{"compound": "monoclinic In4AsPSb2", "space_group": "Cm, no. 8", "system": "+1.2% shear, axes [010] and [100]", "method": "r2SCAN0", "computed VBM–CBM gap [eV]": 1.23}
{"compound": "tetragonal Cs2MgPbS4", "space_group": "I-42m, no. 121", "method": "DFT-PBEsol", "hole effective mass mh* harmonically averaged over directions [m0]": 0.707, "VRH shear modulus G [GPa]": 11.94, "Young's modulus (Voigt–Reuss–Hill average) [GPa]": 30.53, "elastic modulus C11 [GPa]": 41.77, "elastic modulus C12 [GPa]": 8.92}
{"compound": "hexagonal LaPd2Ga", "space_group": "P63/mmc, no. 194", "system": "using the ScPd2Ga cell parameters", "method": "DFT (r2SCAN)", "average nearest-neighbour interatomic distance [angstrom]": 2.629, "mean bond length between the La site and its 8 nearest neighbours [angstrom]": 2.858}
{"compound": "cubic TiCu2Al", "space_group": "F-43m, no. 216", "method": "DFT (r2SCAN)", "electrical resistivity at 300 K [μΩ-cm]": 30.7}
{"compound": "SnZrCl6", "space_group": "R-3", "system": "+1.6% uniaxial strain along [0001]", "method": "DFT (LDA)", "min. optical phonon freq. at Γ (imag. as negative) [cm-1]": 52.61}
{"compound": "tetragonal Ir4Ni2AlIn5", "space_group": "I4/mmm, no. 139", "method": "DFT (LDA)", "formation energy per atom [eV/atom]": -0.22}
{"compound": "AgZnCl3", "space_group": "Cmc21", "method": "DFT (LDA)", "remark": "doubtful", "hole effective mass mh* harmonically averaged over directions [m0]": 2.085}
{"compound": "RbLiZrF6", "space_group": "P312", "system": "on the lattice of CsLiZrF6", "method": "r2SCAN+D3(BJ)-ATM", "min. optical phonon freq. at Γ (imag. as negative) [cm-1]": 52.34, "mean electronic dielectric constant ε∞": 1.886, "long-wavelength refractive index n∞ averaged over polarisation directions": 1.373, "signed birefringence (nε − nω)": -0.019}
{"compound": "VW2MoSi8", "space_group": "Pmmm", "method": "PET-OMat-S (machine-learned potential)", "K0 [GPa]": 201}
{"compound": "Sc3AlN", "space_group": "Pm-3m", "method": "DFT (r2SCAN)", "unit-cell parameter a [angstrom]": 4.404, "D_calc [g/cm³]": 3.420, "average nearest-neighbour interatomic distance [angstrom]": 2.384, "average distance from Al to its 12 nearest neighbors [angstrom]": 3.114, "experiment": "a = 4.4 Å (cubic)"}
{"compound": "IrOCl", "space_group": "P3m1", "method": "rVV10", "highest zone-center phonon frequency of the computed cell [cm-1]": 448.5}
{"compound": "orthorhombic LaZnAl2Ge", "space_group": "Fmm2, no. 42", "method": "PET-OMAD-S (machine-learned potential)", "highest zone-center phonon frequency of the computed cell [cm-1]": 309.4}